First-principles data

At the transition-state theory on rev-vdW-DF2//r2SCAN+rVV10 (no better than guessing on published processes) level, the initial uptake of tricarbonyl(trimethylenemethane)ruthenium with no inhibitor on unterminated Ru(0001) vs. β-Si3N4(0001) functionalized with OH at 6.0/nm² and NH at 6.0/nm² (partial pressure of the precursor: 10 Pa) (remark: this method missed its lab check on sticking probabilities; first steps on ideal surfaces, not a film's selectivity; the slab has a lower form; this approach missed its lab check on selectivity; uptake on Ru(0001) may be too high; uptake on hydroxylated Si3N4 may be too low) shows a log10 of the uptake rate on Ru(0001) over that on hydroxylated Si3N4 (150 °C) of 15.1. At the B2GP-PLYP-D3(BJ)//ωB97X-D3(BJ) level, dissociative electron attachment to gas-phase SeOBr yielding SeBr⁻ + O (remark: not checked against measurements) shows a thermochemical threshold energy at 0 K of 1.39 eV.